DFT results

According to PBE0-D3(BJ)//ωB97X-D3(BJ), the gas-phase dissociative ionization e⁻ + NiMe → Ni + CH3⁺ + 2 e⁻ (remark: not checked against measurements; the double hybrid and the other functionals disagree) has a thermochemical threshold energy at 0 K of 12.40 eV.

At the PBE0-D3(BJ)/SMD//B3LYP-D4 level, the aqueous cleavage of the Hf-N bond of Hf(NH2)3-NHHf(NH2)3 (a cluster model of a nitrogen-rich nitride of Hf) by HF (plus 3 explicit H2O, etchant conc. 1 M, route beginning with attachment of the incoming group to the metal) (remark: this method missed its lab check; includes the metal's uptake of water; the metal may hold too few waters; forms with a further bridge, which can be much lower, were left out) shows a Gibbs energy of the reactant complex relative to the separated reactants (25 °C) of -356.7 kJ/mol, a Gibbs energy of the first transition state relative to the separated reactants (Hf-F forms, 25 °C) of -348.5 kJ/mol, a Gibbs energy of the intermediate relative to the separated reactants (with the bond whole and a new group other than water on the metal, 25 °C) of -417.8 kJ/mol, a Gibbs energy of the second transition state relative to the separated reactants (Hf-N breaks, 25 °C) of -374.3 kJ/mol and a Gibbs energy of the product complex relative to the separated reactants (25 °C) of -384.4 kJ/mol.

At the r2SCAN+rVV10 level, tetragonal (P42/nmc) Hf0.5Zr0.5O2 with Al on 6.25% of the cation sites and compensating vacancies on 1.56% of the O sites (stress-free, one quasi-random Hf15Zr15Al2O63 cell) (remark: the tetragonal cell is distorted, and is tetragonal only on average; the cell is held, and may deform if free) shows an effective polar phonon frequency of 201 cm-1.

At the r2SCAN-D4//PBE0-D3(BJ) level, the gas-phase reaction Ga(OMe)3 + H2O → Ga(OH)(OMe)2 + MeOH (remark: not checked against measurements; the saddle lies below the separated products; the reactants first form a complex; the barrier from the reactants' complex may be much higher) shows an activation enthalpy at 298 K (one step, from separated reactants) of -48.2 kJ/mol.

According to LAK on r2SCAN geometries, an O atom (bonded to 4 Zn; to 1 In and 3 Zn without the defect; 3.57 Å from the defect) at an O vacancy holding two H (charge +2; as one H on metal and a hydroxyl; the missing O was bonded to 1 In and 3 Zn; nearest metals Zn at 1.9 Å, Zn at 1.9 Å, In at 2.4 Å, Zn at 2.5 Å and Zn at 3.0 Å) in a-InZnO (In:Zn = 1:3) (remark: such values missed their lab check; a learned potential made the glass; the sign means little, as η is near 1) has a quadrupole coupling C_Q of ¹⁷O of 1.53 MHz.

At the HSE06-D3(BJ) level, the band of the rock of NH2 bonded to Si (4 modes per cell) at the reacting site after the step N-H* + HfCl4 → N-HfCl3* + HCl on (101)-oriented alpha-cristobalite SiO$_2$ with 4.9 surface NH$_2$ sites per nm² (1.6 nm² surface cell) (remark: not checked against measurements; one of several forms of this termination; the product may have lower forms; less sure, as it couples to atoms that were held) shows an infrared intensity (per cell, field normal to the surface) of 7.4 km/mol.

According to optB88-vdW on rev-vdW-DF2 geometries, an ordered monolayer of the thiol C18H38S (R-SH → RS* + H*, R = octadecyl, H* on a surface anion) on clean anatase TiO$_2$(101) surface (grafting density 5.17 molecules/nm², 2 per simulation cell) (remark: this kind of calculation missed its lab check; such changes were mostly too negative; not every molecule is bonded to the surface; protons moved, so the layer isn't quite the equation's product) has a change in work function on coating (the step in the vacuum level, with no band bending) of -1.42 eV.

According to ωB97M-V//ωB97X-D3(BJ), the gas-phase dissociative ionization e⁻ + ZnEt2(NMe3) → ZnEt2 + NMe3⁺ + 2 e⁻ (remark: not checked against measurements) has a thermochemical threshold energy at 0 K of 8.17 eV.

According to DFT-r2SCAN, the Σ11 (995)/(-3 -3 13)[1-10] asymmetric tilt grain boundary in fcc Cu (remark: may depend on the cell's size) has a shortest Cu-Cu distance of 2.32 Å.

According to DFT-r2SCAN, a Si dangling bond (backed by three Si, a model of the Pb1 centre) with added OH near the interface of SiO$_2$/Si(001) (depth in Si = 0.7 Å, relative to interface 2) (remark: one site in one model; the site was built around H, so may be tight; a lower structure may be missing; not checked against measurements) has a binding energy (positive if bound) relative to a free OH radical (charge 0 before and after) of 4.71 eV, a binding energy (positive if bound) relative to a free OH radical (Fermi level at the VBM of Si) of 4.71 eV, a binding energy (positive if bound) relative to a free OH radical (Fermi level at mid-gap of Si) of 4.71 eV and a binding energy (positive if bound) relative to a free OH radical (Fermi level at the CBM of Si) of 4.65 eV.

At the RPBE level, a single Al atom adsorbed on clean ZrN(100) (no chemical reaction with the support) (remark: the same calculation in r2SCAN+rVV10 missed its lab check) shows a binding energy against the free atom (positive if bound) of 2.69 eV.

According to transition-state theory on r2SCAN+rVV10, the reaction O-H* + SiH2Cl2 → O-SiH2Cl* + HCl on a-Al$_2$O$_3$ (7.2 OH/nm²) (in-plane cell area 1.11 nm², pressure of the gas 10 Pa) (remark: not checked against measurements; one patch of a glass that a learned potential made; other bonds change too; the slab has a lower form) has a Arrhenius activation energy of desorption of the gaseous product (250 °C) of 0.39 eV, a log10 of the prefactor of desorption of the gaseous product in s⁻¹ (250 °C) of 15.1 and a log10 of the rate constant of desorption of the gaseous product in s⁻¹ (250 °C) of 11.3.